C_Si–H complex near the Si(001)/Si3N4 interface, d_int = 3.8 Å (in Si, from interface #1) by HSE (remark: one site in one model; not checked against measurements) => binding energy (positive if bound) relative to interstitial H 8.5 Å into the Si (Fermi level at the VBM of Si) 1.84 eV, binding energy (positive if bound) relative to interstitial H 8.5 Å into the Si (Fermi level at mid-gap of Si) 1.84 eV, binding energy (positive if bound) relative to interstitial H 8.5 Å into the Si (Fermi level at the CBM of Si) 1.31 eV